{"compound": "monoclinic TaMoS3Se", "space_group": "Cm", "system": "substitutional chlorine on the sulfur site (site 1 of 3), sublattice concentration 1/18", "method": "HSE06+D3(BJ)", "electronic density of states near the Fermi level (within about 0.4 eV) [states/eV per atom]": 0.331}